MoSi2-type CuHf2 | r2SCAN | ρ_calc: 12.56 g/cc | energy relative to competing phases: -41 meV atom⁻¹ | cohesive energy (E_coh): 5.69 eV per atom | density of states at the Fermi level: 0.47 per eV per atom